Si(100)-(2×1) with the dangling bond of every dimer atom saturated by one F, surface Si atom (bonded to F, and to 2 F and N of the adsorbate; 0.4 Å below the adsorbate-free surface's top heavy atom) beside reacted NF3 (split into N (on Si) and 3 × F (on Si)), adsorbate coverage of 0.85 per nm² by r2SCAN ΔSCF on r2SCAN+rVV10 geometries (remark: other products may be lower) → binding energy Eb of the silicon 2p3/2 level with respect to the vacuum level of the surface without adsorbates (calibrated to one measured line) 109.75 eV, EB(Si 2p3/2) − EB(substrate Si 2p3/2) 4.20 eV, initial-state Si 2p3/2 chemical shift referenced to the substrate signal 1.91 eV, final-state contribution to the Si 2p3/2 core-level shift relative to the substrate peak 2.29 eV
amorphous HfO₂ with 6.7 OH groups/nm², Si atom (in CH3Cl2Si; bonded to C and 2 Cl, and to O of the surface) of reacted SiMeCl3 (split into CH3Cl2Si (on O) and Cl (on Hf)), adsorbate coverage of 0.84 per nm² by HSE06 ΔSCF on r2SCAN+rVV10 geometries (remark: its lab check passed, but had no case like this; one small patch, and a learned potential made the glass; other products may be lower) → binding energy Eb of the silicon 2p3/2 level with respect to the vacuum level of the surface without adsorbates (calibrated to one measured line) 107.37 eV
(100)-oriented Si₀.₅Ge₀.₅ with a bare surface (tilted dimers, p(2×2) superstructure), surface Si atom (bonded to 2 Si and Ge, and to O of the adsorbate; 0.7 Å below the adsorbate-free surface's top heavy atom) beside intact adsorbed HCOOH, adsorbate coverage of 0.82 per nm² by HSE06 ΔSCF on r2SCAN+rVV10 geometries (remark: one random arrangement of the alloy) → binding energy Eb of the silicon 2p3/2 level with respect to the vacuum level of the surface without adsorbates (calibrated to one measured line) 105.14 eV, EB(Si 2p3/2) − EB(substrate Si 2p3/2) 0.91 eV
β-Si₃N₄ (10-10) surface without adsorbates, surface Si atom (bonded to 3 N; 0.1 Å below the adsorbate-free surface's top heavy atom; one of 2 alike) beside reacted WF6 (split into F4W (on N) and 2 × F (on Si)), adsorbate coverage of 0.76 per nm² by PBEsol ΔSCF on r2SCAN+rVV10 geometries (remark: its lab check passed, but had no case like this; other products may be lower) → binding energy Eb of the silicon 2p3/2 level with respect to the vacuum level of the surface without adsorbates (calibrated to one measured line) 108.27 eV, EB(Si 2p3/2) − EB(substrate Si 2p3/2) 0.99 eV
OH-terminated bixbyite Y₂O₃(111) with a bridging OH density of 3.1 nm⁻², Si atom (in C3H9Si; bonded to 3 C, and to O of the surface) of reacted SiMe3Cl (split into C3H9Si (on O) and Cl (on Y)), adsorbate coverage of 0.52 per nm² by PBEsol ΔSCF on r2SCAN+rVV10 geometries (remark: its lab check passed, but had no case like this; other products may be lower) → binding energy Eb of the silicon 2p3/2 level with respect to the vacuum level of the surface without adsorbates (calibrated to one measured line) 104.61 eV